First-principles data

| Crystal | Symmetry | Method | Remark | Energy of mixing from Nb5O2 and Nb5Se2 in the I4/mmm structure [meV/atom] |
|---|---|---|---|---|
| Nb10Se3O | #38 | HSE06+D3(BJ) | doubtful: the cell and its end members may not have kept one structure | 70.51 |